{"formula": "orthorhombic sodium tetrafluoroborate", "case": "at 3 GPa", "xc": "hybrid DFT (HSE06)", "calculated bandgap energy [eV]": 10.75}
{"formula": "TaGeSi", "sg": "Cmmm", "measured": "TaGeSi (phase not stated): band gap = 0 eV (metallic, no gap)", "xc": "HISS+SOC", "calculated bandgap energy [eV]": 0.00}
{"formula": "Ti4AgInN2", "sg": "P-6m2", "xc": "hybrid DFT (HSE06)", "calculated bandgap energy [eV]": 0.00}
{"formula": "Y2GaN3", "sg": "Immm", "xc": "B3PW91", "calculated bandgap energy [eV]": 2.46}
{"formula": "CaCu4Bi2", "sg": "R-3m", "xc": "DFT (PBEsol)", "calculated bandgap energy [eV]": 0.00}
{"formula": "Al2BPAs2", "sg": "P3m1", "case": "-1% biaxial strain in the (0001) plane", "xc": "HSE12s", "calculated bandgap energy [eV]": 1.16}
{"formula": "NiPt", "sg": "Pm-3m", "case": "on the lattice of NiAl", "measured": "unstrained Pt0.5Ni0.5 (alloy, disordered fcc, Fm-3m): band gap = 0 eV (a metal, no gap)", "xc": "PBEsol+SOC", "calculated bandgap energy [eV]": 0.00}
{"formula": "Cu3SbS4", "sg": "I-42m", "case": "on the lattice of Cu3SbSe4", "measured": "unstrained Cu3SbS4 (famatinite, I-42m): band gap = 0.74 eV (298 K)", "xc": "DFT-LDA", "calculated bandgap energy [eV]": 0.00}